Simulation summary

compound & symmetry & functional & film's extinction coefficient k at 248 nm & film's refractive index n at 248 nm \\
\hline
V$_2$Mo$_2$O$_{11}$ & No. 12 & r2SCAN+U with the gap of HSE06, with independent particles & 1.48 & 2.76 \\
AgAuIn$_2$Te$_2$Se$_2$ & No. 5 & r2SCAN+rVV10, with independent particles & 1.72 & 2.53 \\
Pb$_6$ZrO$_8$ & No. 14 & r2SCAN with the gap of HSE06, with independent particles & 1.57 & 2.72 \\
Pd$_7$Se$_2$ & No. 14 & r2SCAN, with independent particles & 1.93 & 1.63 \\
BaBi3O4SeCl & P4/nmm & r2SCAN with the gap of HSE06, with independent particles & 1.55 & 2.34 \\
LaAgSe$_2$ & No. 14 & r2SCAN with the gap of HSE06, with independent particles & 1.71 & 2.57 \\
Ca3Y3Bi2Se4 & P-3m1 & r2SCAN, with independent particles & 1.63 & 2.44 \\
Pt$_2$ZrSe$_4$ & No. 88 & r2SCAN+rVV10 with the gap of HSE06, with independent particles & 2.33 & 3.08 \\
TiV2O7 & C2/c & r2SCAN+U with the gap of HSE06, with independent particles & 1.88 & 2.74 \\
Na2MgCd3Al2Te8 & P-4 & r2SCAN with the gap of HSE06, with independent particles & 1.61 & 2.79 \\
NaInTe$_2$ & No. 122 & r2SCAN+rVV10 with the gap of HSE06, with independent particles & 1.63 & 2.66 \\
GeO & No. 146 & r2SCAN with the gap of HSE06, with independent particles & 1.38 & 2.49 \\